{"compound": "bare Ru(0001)", "system": "surface Ru atom (bonded to 9 Ru, and to Si of the adsorbate; level with the adsorbate-free surface's top heavy atom; one of 3 alike) beside reacted SiBr4 (split into BrSi (on Ru) and 3 × Br (on Ru)), coverage 0.99 per nm²", "method": "PBEsol ΔSCF on r2SCAN+rVV10 geometries", "remark": "its lab check passed, but had no case like this; other products may be lower", "Ru 3d5/2 core-level binding energy (CLBE, Fermi-level reference, aligned to one measured peak) [eV]": 279.61, "binding energy offset of the ruthenium 3d5/2 photoemission peak from the substrate's own peak [eV]": -0.38}